First-principles data

r²SCAN+rVV10 predicts that an (010)-oriented 180° domain boundary in polar orthorhombic ZrO2, space group Pca2_1 (keeping the tetragonal pattern, polar layers in register, biaxial ε = -1% transverse to the polar axis) has a Zr mean bond length (domain interior) of 2.151 Å, a lav(Zr), domain wall of 2.228 Å and a ⟨d(Zr)⟩, saddle point of wall motion of 2.172 Å.

r²SCAN+rVV10 gives a (110)-oriented SrTiO3/BaZrO3 perovskite superlattice (stacking: 2/2 cation planes, applied stress: none, space group: P2) (remark: not checked against measurements; its symmetry isn't settled) an average Zr–ligand bond length of 2.082 Å, a minimum Zr bond distance d_min of 2.053 Å, a CN_eff(Zr) of 6, a maximum displacement d_max of Zr from its ideal site of 0.11 Å and a maximum displacement d_max of O from its ideal site of 0.30 Å.

r²SCAN+rVV10 predicts that an anatase TiO2/ZrO2 (001) superlattice (stacking: 1/1 cation planes, applied stress: none, space group: C2) (remark: not checked against measurements) has an average Zr–ligand bond length of 2.068 Å, a minimum Zr bond distance d_min of 2.034 Å, a CN_eff(Zr) of 5.8, a maximum displacement d_max of Zr from its ideal site of 0.03 Å, an average Ti–ligand bond length of 1.952 Å and a minimum Ti bond distance d_min of 1.872 Å.